DFT results

With r²SCAN+rVV10 with HSE06 band edges, we obtain for the BaF2 (110)/ZrSiO4 (100) heterojunction a barrier height for holes going from BaF2 to ZrSiO4 of -1.50 eV and a barrier height for electrons going from ZrSiO4 to BaF2 of 0.846 eV. With r²SCAN+rVV10, we obtain for a film of AlInAs2 (112) [zincblende (110)] on Y3Al5O12 (110) a shortest interatomic distance across the interface of 1.79 Å.